Crystal  Space group  Case  Theory  Strain energy per atom [meV atom⁻¹]  Average in-plane stress (tensile positive) [GPa]
SiO2  P6222  +1.2% biaxial strain in the (0001) plane  Tersoff (force field)  1.343  1.257